Computed values

Formula	Space group	Case	Functional	Result
Ta3Ru4Al	R-3m	(11-20) surface, 10.9 Å film	TM	work function 4.71 eV
hexagonal TiPdGe	P-62m, No. 189	Sb on the Pd site (SbPd), 16.7% Sb substitution	vdW-DF-cx	mean density of states in a window of roughly ±0.4 eV centred on E_F 0.726 states/eV per atom
tetragonal CaCu6Ge2	P4/mmm, No. 123	-	PBEsol	average volume per atom 14.5 Å^3/atom
(100)-oriented tetragonal TaIrZn2 surface	I-4m2, No. 119	10.4 Å thick layer	PBEsol	calculated band gap E_g 0.00 eV